{"compound": "Ni2Pd(101)", "space_group": "I4/mmm", "system": "7.7-Å-thick slab", "method": "DFT (LDA)", "workfunction [eV]": 4.78}
{"compound": "NbTaAsP(010)", "space_group": "Imm2", "system": "6.8-Å-thick slab", "method": "DFT (r2SCAN)", "workfunction [eV]": 4.78}
{"compound": "SnHfS4", "system": "Cl_{S} defect (next to 2 Hf and 1 Sn) in a sheet, 4.17% Cl-doped", "method": "DFT (PBEsol)", "workfunction [eV]": 5.87}
{"compound": "hcp La(10-10)", "space_group": "P63/mmc", "system": "12.7-Å-thick slab", "method": "DFT (PBEsol)", "workfunction [eV]": 3.07, "measured": "La (A3 (hexagonal), P63/mmc): work function = 3.3 eV (thermionic emission)"}